formula, symmetry, case, method, remark, result
4H-SiC, -, "chlorine in an interstitial position, in the growth that favours it most, with chemical potentials relative to the elements of -1.65 eV for Cl", r2SCAN with HSE06 band edges, a lower state may be missing; not checked against measurements, formation energy with Fermi level at valence band top (charge +1) 8.32 eV; formation energy with Fermi level at valence band top (charge 0) 11.12 eV; formation energy with Fermi level at valence band top (charge -1) 14.10 eV; formation energy with Fermi level in mid gap 9.89 eV
ZrO2, P42/nmc, "W on Zr's site, in the growth that favours it most, with chemical potentials relative to the elements of 0 eV for W and -4.86 eV for Zr", r2SCAN with HSE06 band edges, not checked against measurements, formation energy with Fermi level at valence band top (charge -4) 21.02 eV; formation energy with Fermi level in mid gap -0.45 eV